Formula; Symmetry; System; Functional; Remark; Result
amorphous In-Ga-Zn oxide (In:Ga:Zn = 1:2:1); -; "Ga atom (bonded to 4 O; 3.66 Å from the defect) at an O vacancy (charge 0; the missing O was bonded to 2 Ga and 1 Zn; nearest metals Ga at 1.6 Å, Ga at 1.9 Å, Zn at 2.6 Å, Ga at 3.0 Å and Ga at 3.1 Å)"; HSE06 on r2SCAN geometries; "such values missed their lab check; a learned potential made the glass"; quadrupole coupling C_Q of ⁷¹Ga -20.1 MHz
alpha-Al2O3; -; F–N defect pair (F_O–N_O), charge +1, spin 1/2, about C1 symmetry, nucleus: F with 3 Al at 1.89 to 2.16 Å, part of the defect, 2.66 Å from the atom with the most spin; r2SCAN on HSE06 geometries; in a test radical the isotropic part was over 25% off the all-electron value; "isotropic ¹⁹F hyperfine coupling a -14.9 MHz; axial ¹⁹F hyperfine coupling b (A∥ = a + 2b) 2.61 MHz"
hydroxylated monoclinic ZrO2(-111), with 4.5 bridging OH per nm²; -; "surface O atom (bonded to H and Zr; accepting an H bond from O; 0.4 Å above the adsorbate-free surface's top heavy atom) beside intact adsorbed MeSO3H, coverage 0.75 per nm²"; HSE06 ΔSCF on r2SCAN+rVV10 geometries; "its lab check passed, but had no case like this; at best metastable, as a reacted form is lower; a bond of the surface opens"; "core-level O 1s binding energy (from the vacuum level of the adsorbate-free surface, calibrated to one measured line) 535.34 eV; core-level O 1s binding-energy shift (relative to the substrate's own line) 0.70 eV"
wurtzite AlN; -; Tc-on-Al substitution (Tc_Al), charge +1, spin 1/2, about Cs symmetry, nucleus: Tc with 4 N at 1.90 to 2.07 Å, part of the defect and with the most spin; PBEsol on HSE06 geometries; -; net spin on the atom (in its Voronoi cell) 0.722 electrons
the reaction Al(CH3CH(CH2)CH3)2* + CuI* → Al(CH3CH(CH2)CH3)2I* + Cu* on Al/Cu-terminated η2-CuAl(001) (axes b < c < a); -; -; optB88-vdW//rev-vdW-DF2; this method puts whole depositions too far uphill; reaction energy (each species adsorbed separately) 0.25 eV
Al(OH)2(H2O)–NHAl(OH)2(H2O) + H2O (aqueous Al–N cleavage assisted by NH3, AlN cluster model); -; microsolvated by 3 additional H2O, c(etchant) = 1 mol/L, bond hydrolysis; ωB97M-V/C-PCM//B3LYP-D4; "this method missed its lab check; the metal has fewer neighbors than in many solids, so may react far more easily than its film; the metal may hold too few waters; ωB97M-V's barriers on metals are below measured ones; forms with a further bridge, which can be much lower, were left out"; "Gibbs energy barrier at 25 °C (largest rise from the reactants or any minimum reached first) 36.1 kJ/mol; log10 of the Eyring rate per bond in s⁻¹ (25 °C, 1 mol/L of etchant) 6.5"
amorphous Ga-Zn oxide (Ga:Zn = 1:5); -; "O atom (bonded to 1 Ga and 3 Zn; 3.56 Å from the defect) at interstitial H (charge +1; as a hydroxyl; nearest metals Zn at 2.4 Å, Zn at 2.6 Å, Zn at 3.1 Å, Ga at 3.1 Å and Zn at 3.1 Å)"; r2SCAN; "such values missed their lab check; a learned potential made the glass"; "quadrupole coupling C_Q of ¹⁷O 2.79 MHz; field-gradient asymmetry η 0.35"
wurtzite GaN; -; B–Be defect pair (B_Ga–Be_i), charge +2, Cs symmetry, local vibrational mode: the 9th highest of 13, in a phonon gap; r2SCAN; -; "share of the mode's kinetic energy (on an N 1.64 Å from the defect's Be) 0.29; share of the mode's kinetic energy (on the defect's Be) 0.16; share of the mode's kinetic energy (on an N 1.55 Å from the defect's B) 0.13; share of the mode's kinetic energy (on an N 1.56 Å from the defect's B) 0.12; share of the mode's kinetic energy (on a Ga 2.29 Å from the defect's Be) 0.06; share of the mode's kinetic energy (on an N 1.46 Å from the defect's B) 0.04"
hexagonal NbSi2; No. 180; Mo-on-Nb substitution (Mo_Nb); r2SCAN; -; "Bader charge of Mo 0.27 e; magnetic moment of Mo 0 μB; relaxation volume -3.8 Å³; shortest Mo-Si distance 2.59 Å; shortest Mo-Nb distance 3.26 Å"
vacant O site in amorphous In–Nb oxide (In:Nb = 5:1); -; 12 potential electron traps sampled, Fermi level at the conduction band bottom; HISS; "a learned potential made the glass; not checked against measurements; single trapped electrons weren't searched, and may be lower in hybrids"; "share of sites whose stable charge is +2 50 %; share of sites whose stable charge is 0 50 %"
a-In-Zn-O (cation ratio In:Zn = 2:1); -; "O atom (bonded to 2 In and 2 Zn; 3.98 Å from the defect) at interstitial H (charge -1; as a hydroxyl; nearest metals In at 2.4 Å, In at 2.5 Å, Zn at 2.6 Å, In at 2.7 Å and In at 2.8 Å)"; r2SCAN; "such values missed their lab check; a learned potential made the glass; it may ionize in a larger cell; metals trap two of the electrons, and in HSE06 such forms are almost never as stable as charge +1; includes a lasting rearrangement of the glass"; "quadrupole coupling C_Q of ¹⁷O 2.39 MHz; field-gradient asymmetry η 0.79"
sinoite (Si2N2O); -; Fe-on-Si substitution (Fe_Si), total magnetic moment 3 μB for q = +1 and 4 μB for q = 0; DD-r2SCAN + one-dimensional multiphonon theory with HSE06 coupling; "the spin is unsure; from an extrapolated curve; near or past the s-wave limit, so it only shows fast capture; such values missed their lab check badly, and real capture can be far faster"; direct multiphonon capture cross-section at 300 K (hole capture at charge 0) 3.2e-14 cm²
amorphous Hf2Si2O5N2; -; one triplet O2 molecule; r2SCAN+rVV10; "not checked against measurements; a learned potential made the glass; the search can miss sites where the gas takes an electron or reacts; in some cells the gas is partly an ion, which semilocal DFT favours, or some of the gas's spin passes to the glass"; "solution energy at the lowest site (from the free gas, negative if bound, median over 5 cells) 0.00 eV; solution energy at the lowest site with zero-point energy (from the free gas, negative if bound, median over 5 cells) 0.06 eV"
amorphous In-Ga-Zn-O (In:Ga:Zn = 1:3:6); -; "O atom (bonded to 1 Ga and 3 Zn; 3.52 Å from the defect) at interstitial H (charge -1; as H on metal; nearest metals Zn at 1.7 Å, Ga at 1.7 Å, Zn at 2.5 Å, Zn at 2.9 Å and Zn at 3.1 Å)"; r2SCAN; "such values missed their lab check; a learned potential made the glass; usually not the lowest form at this charge; the sign means little, as η is near 1"; "quadrupole coupling C_Q of ¹⁷O 2.25 MHz; field-gradient asymmetry η 0.92"
Sc–O bond cleavage in Sc(OH)F(H2O)-OSc(OH)2(H2O) (a cluster model of Sc2O3) by HF in aqueous solution; -; 3 added explicit waters, c(etchant) = 1 mol/L, via initial addition of the new group to the metal; ωB97M-V/SMD//B3LYP-D4; "this method missed its lab check; includes the metal's uptake of water; the metal may hold too few waters; forms with a further bridge, which can be much lower, were left out"; "electronic energy of the reactant complex relative to the separated reactants -184.4 kJ/mol; electronic energy of the first transition state relative to the separated reactants (Sc-F forms) -163.3 kJ/mol; electronic energy of the second transition state relative to the separated reactants (Sc-O breaks) -164.6 kJ/mol"
amorphous In-Zn oxide (In:Zn = 5:1); -; "In atom (bonded to 6 O; 2.60 Å from the defect) at interstitial H (charge -1; as a hydroxyl; nearest metals Zn at 2.6 Å, In at 2.6 Å, In at 2.7 Å, In at 2.8 Å and In at 2.8 Å)"; LAK on r2SCAN geometries; "such values missed their lab check, which had only other elements; a learned potential made the glass; it may ionize in a larger cell; metals trap two of the electrons, and in HSE06 such forms are almost never as stable as charge +1; includes a lasting rearrangement of the glass"; quadrupole coupling C_Q of ¹¹⁵In 168 MHz
amorphous Ta2O5 with 4.7 OH groups/nm²; -; "N atom (in C4H12HfN2; bonded to 2 C and Hf; one of 2 alike) of the adsorbed product of the step O-H* + O-Hf(NMe2)3* → (O)2Hf(NMe2)2* + HNMe2 (earlier: Hf(NMe2)4 binds at O-H and loses NMe2 as HNMe2), θ = 0.79 nm⁻²"; r2SCAN ΔSCF on r2SCAN+rVV10 geometries; "its lab check passed, but had no case like this; one small patch, and a learned potential made the glass; the surface is metastable, as it has a lower form; the product may have lower forms"; core-level N 1s binding energy (from the vacuum level of the adsorbate-free surface, calibrated to one measured line) 402.60 eV
W at the Σ3 (111)[1-10] symmetric tilt grain boundary in fcc Ir; -; substituting for Ir 2.2 Å from the boundary plane, one solute atom per 0.77 nm²; r2SCAN; this method missed its lab check; segregation energy from a substitutional site in bulk Ir (negative if bound) -0.08 eV
tetragonal HfSiO4; No. 141; Al–La defect pair (Al_Si–La_Hf), -1 charge state, S = 1/2, symmetry close to C1; PBEsol on HSE06 geometries; -; "net spin on all the Al atoms -0.01 electrons; net spin on all the Hf atoms -0.01 electrons; net spin on all the La atoms 0.01 electrons; net spin on all the O atoms 1.01 electrons; net spin on all the Si atoms 0.00 electrons"
amorphous In-Ga-Zn oxide (In:Ga:Zn = 3:1:1); -; "In atom (with a share of the trapped electrons; neighbours O at 2.09, 2.15 and 2.17 Å; nearest metal Zn at 2.60 Å; 4.52 Å from the defect) at interstitial H (charge -1; as a hydroxyl; nearest metals Zn at 2.4 Å, In at 2.6 Å, Ga at 2.6 Å, In at 2.7 Å and In at 2.9 Å)"; r2SCAN ΔSCF; "not checked against measurements; a learned potential made the glass; metals trap two of the electrons, and in HSE06 such forms are almost never as stable as charge +1; includes a lasting rearrangement of the glass; without the cell's charged background, about 0.2 eV higher per unit of positive charge"; core-level In 3d binding-energy shift (relative to its element's mean in the defect-free film) -0.28 eV
gas-phase oxidative addition of CH3OH at Ir(C2H4)(acac) to form IrH(C2H4)(CH3O)(acac); -; acac: acetylacetonate; PBE0-D3(BJ)//ωB97X-D3(BJ); the same calculation in ωB97M-V missed its lab check on transition metals' reaction enthalpies; reaction enthalpy at 298 K -115.4 kJ/mol
orthorhombic HfO2; No. 29; Sr-on-Hf substitution (Sr_Hf), total magnetic moment 2 μB for q = +2 and 1 μB for q = +1, metastable configuration at q = +1; r2SCAN + one-dimensional multiphonon theory with HSE06 coupling; "the same atoms are lower as another defect; one charge would lose its carrier to a band; from an extrapolated curve; such values missed their lab check badly, and real capture can be far faster"; direct multiphonon capture cross-section at 300 K (hole capture at charge +1) 9.3e-21 cm²
tetragonal ordered Ga0.5Al0.5Sb; No. 115; Si-on-Al substitution (Si_Al), atomically ordered alloy, each species in equilibrium with its pure elemental phase; HSE06; not checked against measurements; "formation energy with Fermi level in mid gap 1.18 eV; most stable charge with Fermi level in mid gap 1 e; formation energy with Fermi level at valence band top (charge +1) 0.63 eV"
cubic RuSi; No. 221; vacancy-mediated migration of Mo, Ru-site substitutional–vacancy pair, vacancy also on the Ru site; PBEsol on r2SCAN geometries; "not checked against measurements; may not be converged with the cell's size"; solute-vacancy binding energy (positive if they attract) -0.15 eV